Cl diffusion along the coincidence interface between Mo (110) and the N-terminated (0001) face of WC-type TaN, 15:14 lattice match, 0.4° rotation, strains of 1.4% and -0.7% in TaN by RPBE (remark: the same calculation in r2SCAN missed its lab check; an idealized interface) => Em(Cl_Mo–V_Mo) along [1̄11] 3.23 eV, Em(Cl_Mo–V_Mo) along [11̄2] 1.76 eV, Em(Cl_i) along [1̄11], interstitial or interstitialcy 2.71 eV, Em(Cl_i) along [11̄2], interstitial or interstitialcy 1.71 eV
beta-Ga2O3 (space group C2/m), Cl on O's site next to Li on Ga's site, charge +1, spin 1, on the Ga site with 4 O at a mean 1.84 Å and the O site with 3 Ga at a mean 1.91 Å, about Cs symmetry by DD-PBE0 on HSE06 geometries => N↑ − N↓ summed over all Cl atoms 0.02 electrons, N↑ − N↓ summed over all Ga atoms -0.04 electrons, N↑ − N↓ summed over all Li atoms -0.01 electrons, N↑ − N↓ summed over all O atoms 2.03 electrons
N(SiH3)3 on a clean GaAs(110) surface, non-dissociative adsorption, θ = 0.74 nm⁻² by r2SCAN+rVV10 => E_def,surf 0.05 eV, adsorbate deformation energy 0.09 eV, interaction energy between the deformed adsorbate and the deformed surface -0.94 eV, nonlocal dispersion contribution to the adsorption energy -0.37 eV
non-crystalline In–Ga–Zn oxide with [In]:[Ga]:[Zn] = 1:3:6, O atom (neighbours Zn at 1.98 Å (which has 4 O), Zn at 1.99 Å (4 O), Zn at 2.01 Å (4 O), In at 2.18 Å (3 O); 1.54 Å from the defect) at an O vacancy (charge 0; the missing O was bonded to 1 In, 1 Ga and 2 Zn; nearest metals In at 1.6 Å, Ga at 1.9 Å, Zn at 2.1 Å, Zn at 2.1 Å and Zn at 3.5 Å), broadened by 1 eV, energy scale aligned to the experimental peak of ZnO by r2SCAN with half a core hole (remark: such values missed their lab check; a learned potential made the glass) => oxygen K-edge photoabsorption onset (defined by σ reaching 0.25 Mb) 531.58 eV, O K-edge XAS centroid (528–548 eV) 538.67 eV, O K-edge XAS peak position (1st of 3 peaks) 535.2 eV, E_peak (O K-edge XAS, 2nd of 3 peaks) 541.7 eV, oxygen K-edge NEXAFS peak position (3rd peak out of 3) 544.3 eV
PtAl2 (space group Fm-3m), dissolved Ag, rich limits set by the pure elements or spontaneous vacancies, ignoring other compounds by PBEsol on r2SCAN geometries (remark: the same calculation in r2SCAN missed its lab check) => Q (V_Al mechanism, equilibrium, Pt-rich, from the most stable site) 2.09 eV, equilibrium activation energy for diffusion by the Al vacancy mechanism, relative to its most stable site (Al-rich limit) 5.15 eV
gaseous PtCl2(PMe3), name: dichloro(trimethylphosphine)platinum by ωB97X-D3(BJ) => min. Pt-Cl distance (centre to ligand) 2.265 Å, largest Pt–Cl separation between centre and ligand 2.280 Å, r(Pt-P) 2.141 Å, bond angle ∠(Cl–Pt–Cl) 171 degrees, minimum bond angle θ(Cl–Pt–P) 90 degrees, max. bond angle Cl-Pt-P 99 degrees
one Na atom on suspended single-layer 1H-WSe₂ with two adjacent Se2 double vacancies, each an empty column, adatom at its binding site by r2SCAN+rVV10 => shortest Na-Se distance 3.22 Å
interstitial K atom close to the interface between SiO₂ and Si(001) (model no. 2), 0.4 Å into the amorphous SiO2 from interface 1, bonded to 6 O at charge +1 by TASK (remark: one site in one model; shallow levels aren't counted) => Fermi-level-independent charge state within the band gap of Si 1 e
h-boron nitride (space group P6₃/mmc), aluminum atom occupying a boron lattice site next to a carbon atom occupying a boron lattice site (AlB–CB), at the measured lattice, charge 0, spin 1/2, about C1 symmetry, nucleus: B with 3 N at 1.42 to 1.48 Å, 2.49 Å from the atom with the most spin by HSE06 => e²qQ/h for ¹¹B 3.34 MHz, asymmetry parameter of the electric-field-gradient (EFG) tensor 0.07, Voronoi spin population of the atom 0.056 electrons, site-projected net spin of s character (PAW sphere) 0.002 electrons, atomic p spin population ρp (PAW sphere) 0.029 electrons
AlN:Ca,Sn (8.33 and 8.33 cat%, respectively), layered hexagonal structure with the layers fixed flat, zero pressure, one Al₄₀Ca₄Sn₄N₄₈ SQS by HSE06 on r2SCAN+rVV10 geometries (remark: not checked against measurements) => VBM position with the wurtzite VBM as zero, anion-aligned 0.58 eV, conduction band minimum relative to that of the wurtzite phase, anion-aligned 0.45 eV
bare Ti(0001) substrate, ordered monolayer of the thiol C6H6S (R-SH → RS* + ½ H2, R = phenyl), areal density 3.37 nm⁻², 1-molecule supercell by optB88-vdW on rev-vdW-DF2 geometries (remark: not checked against measurements; r2SCAN+rVV10's magnetism here may be an artefact; noisy by about 0.05 eV) => work function of the bare surface 4.57 eV
diffusion of the interstitial C along the (101)[010] symmetric tilt grain boundary in θ-CuAl2 by PBEsol (remark: not checked against measurements; a lower structure of the clean boundary exists) => migration energy along [010] 1.84 eV, migration energy along [1̄01] 1.84 eV, lowest activation energy for migration along the boundary minus that in the bulk 1.12 eV, migration barrier in the easiest direction minus the bulk's, plus the segregation energy 0.50 eV